Computed values

Task: estimate the EAM (force field) result for Co2 Cu1 Ni1 (Pmm2) (-2.4% biaxial strain parallel to (001)).
Answer: volume 11 Å³ per atom

Q: What does PBE give for ordered In1.5Al0.5O3 (R3) (+1.6% biaxial strain parallel to (0001)) (remark: doubtful)?
A: The hole mass (harmonic mean over directions) is 2.924 m_e.

Q: What does PBEsol give for La4 O9 Y2 (C2/m) (-2.25% biaxial strain parallel to (001))?
A: The hole mass (harmonic mean over directions) is 1.507 m_e, the energy relative to the unstrained cell is 12.61 meV/atom and the mean in-plane stress, positive in tension is -5.914 GPa.

Task: estimate the LAK result for Al1 Cu1 Ir1 (P3m1) (at a pressure of 9 GPa).
Answer: volume 13 Å³ per atom

Task: estimate the PET-MAD-S 1.6 (machine-learned potential) result for ordered W5Ge0.5Si2.5 (Fmm2).
Answer: volume 14 Å³ per atom

Task: estimate the MACE-MPA-0 (machine-learned potential) result for C7 Ge1 Si7 Sn1 (P3m1) (-1% [0001] uniaxial strain).
Answer: energy relative to the unstrained cell 0.906 meV/atom and uniaxial stress, positive in tension -2.469 GPa

In the lab, ZrO2 (Fm-3m) shows a Poisson's ratio of 0.31 (cubic, 298 K). In the lab, ZrO2 (phase not stated) shows a longitudinal speed of sound of 7020 m/s (ceramic, sample density 5.70 g/cm3) and a transverse speed of sound of 3660 m/s (ceramic, sample density 5.70 g/cm3).
Q: What does PBE give for fluorite ZrO2?
A: The Poisson's ratio (Hill average) is 0.290, the longitudinal speed of sound in a polycrystal is 8.023 km/s, the transverse speed of sound in a polycrystal is 4.361 km/s and the elastic Debye temperature is 648.3 K.

Task: estimate the PBEsol result for Nb1 O4 V1 (Cmmm).
Answer: density 5.341 g/cm³, mean distance to the nearest neighbour 1.972 Å, lattice constant a 6.567 Å, lattice constant b 6.659 Å, lattice constant c 2.956 Å and mean distance from the V site to its 6 nearest neighbours 1.967 Å

Task: estimate the PBEsol result for K1 La1 O6 Ti2 (P4/mmm) (-1.2% biaxial strain parallel to (001)).
Answer: strain normal to the (001) plane 0.898 %

Experiment gives Hf0.5Ti0.5O2 (orthorhombic, Pbcn) an optical gap of 3.42 eV (film, as deposited, indirect allowed transition, XPS Hf:Ti 0.48:0.52, optical absorption).
Q: What does GLLB-SC give for ordered Hf0.5Ti0.5O2 (P-4m2) (at a pressure of 6 GPa)?
A: The theoretical band gap is 4.5 eV.

Q: What does PBE give for ZnP2O6 (C2/c) (+4.5% shear strain between [001] and [010])?
A: The mean distance to the nearest neighbour is 1.584 Å, the shortest distance from P to its first shell of neighbours is 1.492 Å and the longest distance from P to its first shell of neighbours is 1.618 Å.

Task: estimate the PET-OMat-S (machine-learned potential) result for delta2-MoN (+1.5% [11-20] uniaxial strain).
Answer: energy relative to the unstrained cell 2.788 meV/atom and uniaxial stress, positive in tension 5.784 GPa